Computed values

At the DFT-HSE06 level, K2C3O6 in No. 15 shows a theoretical direct band gap of 5.46 eV, a crystallographic density D_x of 1.70 g/cm^3 and an energy above the convex hull of competing phases of 66 meV atom⁻¹.
At the r²SCAN's bands fitted to HSE06's (with spin-orbit coupling) level, BiPd2ScLaSb in No. 115 (temperature: 300, bands: hse06, doping: 20) shows a HSE06+SOC band gap of the bands used (negative for band overlap) of 0.16 eV.